{"compound": "interstitial H in a heterostructure of amorphous HfO2 between TaN(001) electrodes carrying 4.8 extra O per square nanometre", "system": "in the electrode, 3.2 Å from interface 1, 8.0×10¹³ cm⁻²", "method": "r²SCAN", "remark": "one site in one model", "shortest bond length of the H atom, to Ta [angstrom]": 1.75, "Bader partial charge of H [e]": -0.51}